First-principles data

A C–Zr defect pair (C_O–Zr_Hf) in monoclinic HfO₂ (No. 14) (charge +4, at a 3-fold site of O, C1 symmetry) was studied in PBEsol at r²SCAN's lattice, where its mean separation of the defect's carbon atom from 2 neighbouring oxygen atoms equals 1.317 Å.